Computed values

When cubic AlP is calculated with hybrid DFT (HSE06), the cell length a is 5.479 Å. Measurements on it find a = 5.463 Å (298 K).